Computed values

Formula & Space group & System & Method & Remark & Result & experiment \\
\hline
hübnerite (MnO4W) & - & (0 0 1) surface, 5.0 Å film & PW91 & doubtful: it includes the strain energy of another functional's geometry & surface energy σ 0.6 J/m^2 & - \\
brookite O2Ti (0 1 0) & Pbca & 13.8 Å film & PBE+U & doubtful: it includes the strain energy of another functional's geometry & surface energy σ 1.1 J/m^2 & O2Ti (brookite, Pbca): mean surface energy 1 J/m² (calorimetry) \\
Al3GaSb4 & Pm & - & SCAN & doubtful: it includes the strain energy of another functional's geometry & formation enthalpy -0.2 eV per atom & - \\
HfTi2TaNb2N6 & Pmm2 & - & PBE & - & atomic volume 11 Å^3/atom & - \\
GeSb2SeTe3 & - & neutral V_Sb (next to 3 Se and 3 Te) in a sheet, 28-atom cell, from the pure elements & PBE & doubtful: it includes the strain energy of another functional's geometry & formation enthalpy 0.6 eV & - \\
Zn2PBr & P3m1 & - & r2SCAN+D4+SOC & - & atomic volume 24 Å^3/atom & - \\
Ti & Fm-3m & (001) surface, 12.3 Å film & LDA & - & electronic DOS in a window of about ±0.2 eV centered on the Fermi energy 1.939 states/eV per atom & - \\
Mo2Si6W & C222 & Ga_Si (next to 4 Mo, 5 Si and 1 W), 1 in 24 & r2SCAN & - & lattice parameter along the a axis 4.602 Å; b-axis lattice constant 7.970 Å; c 6.567 Å; average nearest-neighbor distance at the 10-coordinate dopant site 2.639 Å; volumetric strain based on volume per atom 0.520 % & - \\